DFT results

crystal  system  theory  remark  layer-projected weight of the conduction band minimum (CBM) on layer 5 from the bottom [%]  layer-projected weight of the conduction band minimum (CBM) on layer 6 from the bottom [%]
a 6-layer stack of MoSe2 in AbA BcB AbA BcB AbA BcB stacking  sites lettered from the bottom, anions in capitals  HSE06 on r2SCAN+rVV10 geometries  not checked against measurements  19  5